First-principles data

When gaseous GeCl2(OiPr) (name: dichloro(isopropoxo)germanium) is calculated with ωB97M-V//ωB97X-D3(BJ), the change in the anion's energy on relaxing from the neutral's geometry is -1.14 eV.
We ran ωB97M-V//ωB97X-D3(BJ) on gaseous CuCp2 (name: bis(cyclopentadienyl)copper) and found that its change in the anion's energy on relaxing from the neutral's geometry (the anion is rearranged) is -0.55 eV.
When gaseous CoMe2 (name: dimethylcobalt) is calculated with ωB97M-V//ωB97X-D3(BJ), the change in the anion's energy on relaxing from the neutral's geometry is -0.33 eV.
We ran ωB97M-V//ωB97X-D3(BJ) on gaseous AuBr2 (name: gold dibromide) and found that its change in the anion's energy on relaxing from the neutral's geometry is -0.11 eV.